Computed values

Q: What does PBE force theorem, Monte Carlo give for YCo4Ni in P6/mmm (transition: Curie)?
A: The Curie temperature by the force theorem is 913 K.

Task: estimate the PBE force theorem, Monte Carlo result for CuMn2Se4 in Fd-3m (transition: Curie).
Answer: Curie temperature by the force theorem 202 K

Q: What does PBE force theorem, Monte Carlo give for TiFeCo2 in Fm-3m (transition: Curie)?
A: The Curie temperature by the force theorem is 1089 K.

Task: estimate the PBE force theorem, Monte Carlo result for LiNi8 in I4/mmm (transition: Curie).
Answer: Curie temperature by the force theorem 308 K